Computed values

formula & case & method & remark & stable charge state at the Si VBM [e] & equilibrium charge state at E_F = E_C in Si [e] \\
\hline
V_O+F near the interface of the HfO2/SiO2/Si(001) stack (model 2) & 0.0 Å below the upper SiO2/Si(001) interface (interface 1), in the Si & HISS & one site in one model; shallow levels aren't counted & 1 & -1 \\